Computed values

When an O atom (bonded to 2 In and 2 Zn; 3.67 Å from the defect) (the lower in coupling of 2 such) at interstitial H (charge -1; as H on metal; nearest metals Zn at 1.6 Å, In at 2.0 Å, Zn at 2.8 Å, Zn at 3.5 Å and Zn at 3.6 Å) in amorphous In-Ga-Zn oxide (In:Ga:Zn = 2:1:2) is calculated with LAK on r2SCAN geometries (remark: such values missed their lab check; a learned potential made the glass; usually not the lowest form at this charge; the sign means little, as η is near 1), the C_Q(¹⁷O) is 2.36 MHz.

We ran HSE06 on r2SCAN geometries on an In atom (neighbours O at 2.08, 2.09, 2.13, 2.33 and 2.49 Å; nearest metal In at 3.18 Å; 2.14 Å from the defect) with the most spin in its sphere at an O vacancy (charge +1; the missing O was bonded to 3 In; nearest metals In at 2.1 Å, In at 2.4 Å, In at 3.2 Å, In at 3.3 Å and Ga at 3.5 Å) in In-Ga-Zn oxide (amorphous, 3:2:1 metal atomic ratio) (remark: not checked against measurements; a learned potential made the glass; it may ionize in a larger cell; this method's Ga and In couplings were 30 to 70% too small in two measured radicals; the isotropic part lacks core polarization; this form is never the stable one in HSE06) and found that its isotropic hyperfine interaction with the indium-115 nucleus is 2444 MHz, its ¹¹⁵In hyperfine coupling tensor principal component (smallest in magnitude) is 2398 MHz, its second-strongest principal hyperfine coupling to the indium-115 nucleus is 2400 MHz and its ¹¹⁵In hyperfine interaction along the principal axis of strongest coupling is 2535 MHz.

When the surface reaction BCl2_ads → BCl_ads + Cl_ads on single-crystal Cu(111) is calculated with r2SCAN+rVV10//rev-vdW-DF2 (remark: not checked against measurements), the ΔE of reaction with adsorbates at infinite separation is -0.62 eV.

We ran PBEsol on rescaled r2SCAN geometries on diffusion of interstitial sulfur in palladium (Fm-3m, cubic) (remark: not checked against measurements; run without spin, though r2SCAN would give the crystal moments) and found that its activation barrier for 3D migration neglecting zero-point vibrational energy is 1.27 eV and its energy barrier to diffusion in 3D with zero-point vibrational energy from r2SCAN is 1.25 eV.